Simulation summary

* InGaZnO$_4$ (amorphous), O atom (bonded to 1 In, 1 Ga and 2 Zn; 3.49 Å from the defect) at an O vacancy holding one H (charge -1; as H on metal; the missing O was bonded to 2 In and 1 Zn; nearest metals In at 2.0 Å, In at 2.1 Å, Zn at 2.4 Å, Ga at 2.8 Å and Ga at 2.9 Å): HSE06 on r2SCAN geometries (remark: such values missed their lab check; a learned potential made the glass; metals trap two of the electrons, and in HSE06 such forms are almost never as stable as charge +1) quadrupole coupling C_Q of ¹⁷O 1.68 MHz
* substitutional Mg at the Co site 0.1 Å below the Co/Si-terminated CoSi(100) surface, structural relaxation displaces magnesium from the site: rev-vdW-DF2 height of Mg above the clean surface's top atoms 0.72 Å, displacement of Mg from the lattice site 0.80 Å, distance from Mg to the nearest Si 2.59 Å, distance from Mg to the nearest Co 2.82 Å, Bader charge of Mg 1.37 e, largest displacement of a host atom 0.18 Å
* α-quartz SiO2 (space group P3221), Hf on Si's site next to a vacancy of O, charge +1, spin 1/2, about C1 symmetry, nucleus: O with 2 Si at 1.60 to 1.62 Å, 3.84 Å from the atom with the most spin: DFT-HSE06 (remark: this charge is never the stable one) principal ¹⁷O hyperfine value (smallest in size) -2.18 MHz, principal ¹⁷O hyperfine value (middle in size) -2.23 MHz, principal ¹⁷O hyperfine value (largest in size) -4.33 MHz, core-polarization part of the isotropic ¹⁷O hyperfine coupling 0.46 MHz
* gaseous SnH3Et, name: ethyltrihydridotin: ωB97M-V without VV10//ωB97X-D3(BJ) (remark: not checked against measurements) mean static electronic polarizability 10.2 Å³
* gas-phase reaction NbF5(thf) → NbF5 + THF, thf: tetrahydrofuran: CCSD(T)//PBE0-D3(BJ) (remark: not checked against measurements) bond dissociation enthalpy at 298 K 119.7 kJ/mol
* chain-C6 adsorbed on Rh(111), chain-C6: a chain of bare carbon atoms: RPBE//rev-vdW-DF2 (remark: the same calculation in rev-vdW-DF2 missed its lab check) formation energy (against CH4(g) and H2(g)) 12.00 eV
* the aqueous cleavage of the Ga-Sb bond of GaCl2(H2O)-SbH2 (a cluster model of GaSb) by HBr, 3 further explicit waters, etchant at 1 mol/L, its parts already together, a path on which the metal first binds the new group: ωB97M-V/SMD//B3LYP-D4 (remark: this method missed its lab check; a structure keeps a stray imaginary mode; includes the metal's uptake of water; the metal may hold too few waters) Gibbs energy of the reactant complex relative to the separated reactants (25 °C) 10.2 kJ/mol
* orthorhombic Li$_2$Tl (space group No. 63), r²SCAN geometry, a < c < b setting: DFT-PBEsol ballistic conductance per area (across the (111) plane) 0.546 ×10¹⁵ S/m²